- ordered K0.5Li0.5BiO3 [R32]: GGA-PBE (remark: doubtful: it includes the strain energy of another functional's geometry) E_mix (ref. LiBiO3 and KBiO3, both R-3c) 65.58 meV/atom